* rubidium neodymium niobium oxide (RbNdNb2O6) (P1), no spin: r²SCAN volume 15.6 A^3/atom
* As2 Se3 Y4 (C2/m): r²SCAN+rVV10 volume 26.9 A^3/atom